Simulation summary

Crystal; Space group; Case; Method; Remark; Result
cubic BaSnO3; Pm-3m; V_Ba migration, ion charge: 2, path: the easiest; HSE06 on a learned potential's paths; -; migration barrier Em 4.50 eV
ZnGa4As4S; R3m; Ga on Zn's site; r²SCAN with HSE06 band edges; further charges may be stable; "(+/−) thermodynamic transition level above the valence band edge 1.21 eV; (+/−) thermodynamic transition level below the conduction band edge 0.21 eV"
Al2Te5; C2/m; Te-site F (F_Te), site 4i at 0.41 0 0.12; r²SCAN+rVV10 with HSE06 band edges; further charges may be stable; "(+/−) thermodynamic transition level above the valence band edge 0.85 eV; (+/−) thermodynamic transition level below the conduction band edge 0.57 eV; (−/2−) thermodynamic transition level above the valence band edge 0.99 eV; (−/2−) thermodynamic transition level below the conduction band edge 0.43 eV; (2−/3−) thermodynamic transition level above the valence band edge 1.16 eV; (2−/3−) thermodynamic transition level below the conduction band edge 0.27 eV"
UCu4Al8 (100); I4/mmm; UAl4-terminated, with Al beneath; r²SCAN; -; workfunction 3.86 eV